Calculated properties

ordered W₀.₅Mo₀.₅S₀.₅Se₁.₅ in No. 156, (0001)-plane biaxial strain: -1.5% by PET-OMat-S+D3(BJ) (machine-learned potential) => energy difference ΔE with respect to the unstrained lattice 6.232 meV/atom, mean in-plane stress (negative in compression) -3.562 GPa
ordered CuIn₀.₂₅Ga₀.₇₅O₂ in No. 12, (001)-plane biaxial strain: -0.8% by LDA => energy difference ΔE with respect to the unstrained lattice 1.338 meV/atom, mean in-plane stress (negative in compression) -2.253 GPa
ordered Zr₀.₂₅Ti₀.₇₅Si in No. 6, (100)-plane biaxial strain: +2.4% by PET-MAD-S 1.6 (machine-learned potential) => energy difference ΔE with respect to the unstrained lattice 15.73 meV/atom, mean in-plane stress (negative in compression) 6.467 GPa
RuAl₂ in No. 139, under uniaxial strain of +2% in the [100] direction by SevenNet-0 (machine-learned potential) => energy difference ΔE with respect to the unstrained lattice 1.638 meV/atom, uniaxial stress (tension positive) 1.865 GPa
ordered Sn₀.₇₅Si₀.₂₅O₂ in No. 65, under uniaxial strain of +3% in the [001] direction by PW91 => energy difference ΔE with respect to the unstrained lattice 9.422 meV/atom, uniaxial stress (tension positive) 8.418 GPa
cotunnite (PbCl₂) in No. 62, under uniaxial strain of -0.8% in the [100] direction by SevenNet-l3i5 (machine-learned potential) => energy difference ΔE with respect to the unstrained lattice 0.122 meV/atom, uniaxial stress (tension positive) -0.171 GPa
Ruddlesden-Popper Sr₂ZrO₄ in No. 139, under uniaxial strain of +1% in the [110] direction by r²SCAN => energy difference ΔE with respect to the unstrained lattice 0.683 meV/atom, uniaxial stress (tension positive) 1.585 GPa
GeSi9C2 in Cm, -3% biaxial strain in the (010) plane by PET-OMAD-S (machine-learned potential) => energy difference ΔE with respect to the unstrained lattice 20.81 meV/atom, mean in-plane stress (negative in compression) -6.881 GPa
Ti₂N₂O in No. 36, (010)-plane biaxial strain: -1.5% by PBEsol => energy difference ΔE with respect to the unstrained lattice 3.080 meV/atom, mean in-plane stress (negative in compression) -1.866 GPa
CaMg2Sb2 in P-3m1, -1.2% biaxial strain in the (10-10) plane by LDA => energy difference ΔE with respect to the unstrained lattice 2.218 meV/atom, mean in-plane stress (negative in compression) -1.124 GPa
Nb₃MoO₈ in No. 65, (100)-plane biaxial strain: -1% by PBEsol (remark: doubtful) => energy difference ΔE with respect to the unstrained lattice 4.778 meV/atom, mean in-plane stress (negative in compression) -6.467 GPa
γ-InSe in No. 160, under uniaxial strain of -1% in the [0001] direction by SevenNet-0+D3(BJ) (machine-learned potential) => energy difference ΔE with respect to the unstrained lattice 0.195 meV/atom, uniaxial stress (tension positive) -0.248 GPa
AgAsO₂ in No. 5, under uniaxial strain of +1% in the [001] direction by PBEsol => energy difference ΔE with respect to the unstrained lattice 0.182 meV/atom, uniaxial stress (tension positive) 0.494 GPa
ordered SnS₀.₅Se₁.₅ in No. 156, (0001)-plane biaxial strain: +2% by PBE+D3(BJ) => energy difference ΔE with respect to the unstrained lattice 6.918 meV/atom, mean in-plane stress (negative in compression) 2.159 GPa
BaHgO₂ in No. 166, under uniaxial strain of +0.8% in the [11̄00] direction by PBE => energy difference ΔE with respect to the unstrained lattice 0.153 meV/atom, uniaxial stress (tension positive) 0.334 GPa
Li2AsPS6 in Cm, +3% biaxial strain in the (100) plane, other dimensions held by PET-OMat-S+D3(BJ) (machine-learned potential) => energy difference ΔE with respect to the unstrained lattice 5.604 meV/atom, mean in-plane stress (negative in compression) 1.394 GPa
cubic BaSnO₃ in No. 221, (111)-plane biaxial strain: -1.5% by PBE => energy difference ΔE with respect to the unstrained lattice 6.535 meV/atom, mean in-plane stress (negative in compression) -4.585 GPa
ordered Mg₀.₅Zn₀.₅Al₂O₄ in No. 216, -3% strain along [001], no Poisson relaxation by PBE => energy difference ΔE with respect to the unstrained lattice 7.892 meV/atom, uniaxial stress (tension positive) -8.309 GPa
orthorhombic Mo₂C, under uniaxial strain of +3% in the [100] direction by PET-MAD-S 1.6 (machine-learned potential) => energy difference ΔE with respect to the unstrained lattice 7.086 meV/atom, uniaxial stress (tension positive) 6.088 GPa
double perovskite LiLa₂RuO₆, (010)-plane biaxial strain: -2.25% by PET-OMat-S (machine-learned potential) => energy difference ΔE with respect to the unstrained lattice 7.187 meV/atom, mean in-plane stress (negative in compression) -4.216 GPa
ordered In₀.₂Ga₀.₈As in No. 160, under uniaxial strain of -0.8% in the [11̄00] direction by PET-OMat-S (machine-learned potential) => energy difference ΔE with respect to the unstrained lattice 0.406 meV/atom, uniaxial stress (tension positive) -0.669 GPa
L10 FePt in P4/mmm, +1% biaxial strain in the (001) plane by MEAM (force field) => energy difference ΔE with respect to the unstrained lattice 1.560 meV/atom, mean in-plane stress (negative in compression) 1.810 GPa
AlVO₄ in No. 119, +1% (100) biaxial strain, out-of-plane dimension fixed by CHGNet 0.3.0 (machine-learned potential) => energy difference ΔE with respect to the unstrained lattice 1.781 meV/atom, mean in-plane stress (negative in compression) 2.641 GPa
ZrSnSSe₃ in No. 156, (0001)-plane biaxial strain: +2% by CHGNet 0.3.0+D3(BJ) (machine-learned potential) => energy difference ΔE with respect to the unstrained lattice 2.997 meV/atom, mean in-plane stress (negative in compression) 0.977 GPa